Crystal, System, Functional, Remark, Result
"atomic S adsorbed on Ir(111), with a quarter layer of O in fcc hollows (2×2)", coverage 0.98 per nm², r²SCAN+rVV10, -, surface deformation energy 0.29 eV; E_int between the deformed adsorbate and surface -5.29 eV; nonlocal correlation contribution to the adsorption energy (dispersion) -0.24 eV; change in zero-point energy upon adsorption 0.06 eV; top harmonic vibrational wavenumber of the adsorbate 392 cm⁻¹
TiCl4 on fluorinated monoclinic HfO2(001) with F_br at 7.6 nm⁻², "non-dissociative adsorption, θ = 0.95 nm⁻²", r²SCAN+rVV10, "one of several forms of this termination; the surface is metastable, as it has a lower form", surface deformation energy 0.95 eV; E(adsorbate in adsorbed geometry) − E(relaxed free adsorbate) 1.57 eV; E_int between the deformed adsorbate and surface -4.61 eV; nonlocal correlation contribution to the adsorption energy (dispersion) -0.55 eV; change in zero-point energy upon adsorption 0.03 eV; top harmonic vibrational wavenumber of the adsorbate 488 cm⁻¹
Ti(OiPr)4 adsorbed on β-Si3N4(0001) with 6.0 F and 6.0 NH per nm², "non-dissociative adsorption, θ = 0.67 nm⁻²", r²SCAN+rVV10, -, surface deformation energy 0.04 eV; E(adsorbate in adsorbed geometry) − E(relaxed free adsorbate) 0.10 eV; E_int between the deformed adsorbate and surface -1.22 eV; nonlocal correlation contribution to the adsorption energy (dispersion) -0.75 eV
"PH3 adsorbed on bare Si(100), with buckled dimers (p(2×2))", "coverage 0.85 per nm², intact", r²SCAN+rVV10, -, surface deformation energy 0.17 eV; E(adsorbate in adsorbed geometry) − E(relaxed free adsorbate) 0.16 eV; E_int between the deformed adsorbate and surface -1.62 eV; nonlocal correlation contribution to the adsorption energy (dispersion) -0.16 eV; change in zero-point energy upon adsorption 0.09 eV; top harmonic vibrational wavenumber of the adsorbate 2467 cm⁻¹
acetone adsorbed on bare TiN(100), "non-dissociative adsorption, θ = 0.86 nm⁻²", r²SCAN+rVV10, -, surface deformation energy 1.28 eV; E(adsorbate in adsorbed geometry) − E(relaxed free adsorbate) 2.78 eV; E_int between the deformed adsorbate and surface -5.39 eV; nonlocal correlation contribution to the adsorption energy (dispersion) -0.36 eV
SiMe3(NHSiMe3) adsorbed on bare α-Al2O3(0001), "non-dissociative adsorption, θ = 0.73 nm⁻²", r²SCAN+rVV10, -, surface deformation energy 0.55 eV; E(adsorbate in adsorbed geometry) − E(relaxed free adsorbate) 0.52 eV; E_int between the deformed adsorbate and surface -2.98 eV; nonlocal correlation contribution to the adsorption energy (dispersion) -0.63 eV
EtI adsorbed on α-cristobalite SiO2(101) with 2.4 OSiMe3 and 2.4 OH per nm², "coverage 0.61 per nm², intact", r²SCAN+rVV10, one of several forms of this termination, surface deformation energy 0.01 eV; E(adsorbate in adsorbed geometry) − E(relaxed free adsorbate) 0.00 eV; E_int between the deformed adsorbate and surface -0.45 eV; nonlocal correlation contribution to the adsorption energy (dispersion) -0.30 eV
"SiMe3(NMe2) adsorbed on fluorinated monoclinic ZrO2(-111), with 18.0 F per nm²", "non-dissociative adsorption, θ = 0.75 nm⁻²", r²SCAN+rVV10, "the surface is metastable, as it has a lower form; a bond of the surface opens", surface deformation energy 1.02 eV; E(adsorbate in adsorbed geometry) − E(relaxed free adsorbate) 0.49 eV; E_int between the deformed adsorbate and surface -2.33 eV; nonlocal correlation contribution to the adsorption energy (dispersion) -0.58 eV
SiMeCl3 adsorbed on bare Rh(111), "non-dissociative adsorption, θ = 1.01 nm⁻²", r²SCAN+rVV10, "at best metastable, as a reacted form is lower in r2SCAN+rVV10", surface deformation energy 0.05 eV; E(adsorbate in adsorbed geometry) − E(relaxed free adsorbate) 0.03 eV; E_int between the deformed adsorbate and surface -0.92 eV; nonlocal correlation contribution to the adsorption energy (dispersion) -0.54 eV
aniline adsorbed on bare In0.5Ga0.5As(110), "non-dissociative adsorption, θ = 0.69 nm⁻²", r²SCAN+rVV10, the alloy is an ordered stand-in, surface deformation energy 0.21 eV; E(adsorbate in adsorbed geometry) − E(relaxed free adsorbate) 0.05 eV; E_int between the deformed adsorbate and surface -1.62 eV; nonlocal correlation contribution to the adsorption energy (dispersion) -0.39 eV
SiHMe3 adsorbed on bare NiAl(110), "coverage 1.08 per nm², intact", r²SCAN+rVV10, -, surface deformation energy 0.11 eV; E(adsorbate in adsorbed geometry) − E(relaxed free adsorbate) 0.06 eV; E_int between the deformed adsorbate and surface -0.73 eV; nonlocal correlation contribution to the adsorption energy (dispersion) -0.34 eV
O2 on the bare cobalt (0001) surface, "non-dissociative adsorption, θ = 1.19 nm⁻²", r²SCAN+rVV10, "a lower site may have been missed; at best metastable, as a reacted form is lower in r2SCAN+rVV10", surface deformation energy 0.33 eV; E(adsorbate in adsorbed geometry) − E(relaxed free adsorbate) 1.78 eV; E_int between the deformed adsorbate and surface -4.08 eV; nonlocal correlation contribution to the adsorption energy (dispersion) -0.18 eV; change in zero-point energy upon adsorption 0.03 eV; top harmonic vibrational wavenumber of the adsorbate 644 cm⁻¹